Crystal; Symmetry; Case; Method; Result
Ta3ZrSi4Te4; I4mm, no. 107; +2.4% (001) biaxial strain; rVV10; "mean density of states in a window of roughly ±0.4 eV centred on EF 0.405 states/eV per atom; strain energy per atom 14.43 meV atom⁻¹; ⟨σ∥⟩ (tension positive) 4.158 GPa"
ZrHf2K3Te6; Cm, no. 8; -; r2SCAN meta-GGA; "mean density of states in a window of roughly ±0.4 eV centred on EF 0.504 states/eV per atom; maximum zone-centre phonon frequency ω_max of the modelled cell 195.8 cm-1; E_mix (ref. KZrTe2 and KHfTe2, both R3m) -2.262 meV atom⁻¹"
GaAl2Zn3Ir6; Immm, no. 71; -; DFT (PBEsol); mean density of states in a window of roughly ±0.4 eV centred on EF 0.314 states/eV per atom
AgGeSeS2; C2/m, no. 12; -; r2SCAN+D3(BJ); mean density of states in a window of roughly ±0.4 eV centred on EF 0.416 states/eV per atom
HfZrTaCu; I4/mmm; -; rev-vdW-DF2; mean density of states in a window of roughly ±0.4 eV centred on EF 0.953 states/eV per atom
Zn6Au2AgHf3; Immm, no. 71; -; DFT (PBEsol); "mean density of states in a window of roughly ±0.4 eV centred on EF 0.423 states/eV per atom; polycrystalline shear modulus in the Voigt-Reuss-Hill approximation 37.35 GPa; Young's modulus E in the Hill approximation 102.5 GPa; maximum zone-centre phonon frequency ω_max of the modelled cell 210.5 cm-1; E_mix (ref. HfAgZn2 and HfAuZn2, both Fm-3m) -2.269 meV atom⁻¹; νH 0.371"
Al2GaNAs2; Cm, no. 8; -; AM05; mean density of states in a window of roughly ±0.4 eV centred on EF 0.097 states/eV per atom
Ir4SbAs3Te4; Cm, no. 8; -; DFT (PBEsol); "mean density of states in a window of roughly ±0.4 eV centred on EF 0.077 states/eV per atom; maximum zone-centre phonon frequency ω_max of the modelled cell 259.5 cm-1; E_mix (ref. IrAsTe and IrSbTe, both Pmn21) 15.60 meV atom⁻¹"
Mo2ZrCN2; I4/mmm; -; DFT (PBEsol); "mean density of states in a window of roughly ±0.4 eV centred on EF 0.533 states/eV per atom; maximum zone-centre phonon frequency ω_max of the modelled cell 715.5 cm-1"
Sn5GeSi3C; Cm, no. 8; -; r2SCAN meta-GGA; "mean density of states in a window of roughly ±0.4 eV centred on EF 0.065 states/eV per atom; maximum zone-centre phonon frequency ω_max of the modelled cell 547.4 cm-1; E_mix (ref. Sn5GeSi4 and Sn5GeC4, both Imm2) 51.09 meV atom⁻¹"
Ti4Ru; R-3m; -; MS0; mean density of states in a window of roughly ±0.4 eV centred on EF 0.948 states/eV per atom
Ir3Ge; I4/mcm, no. 140; -; r2SCAN meta-GGA; mean density of states in a window of roughly ±0.4 eV centred on EF 0.572 states/eV per atom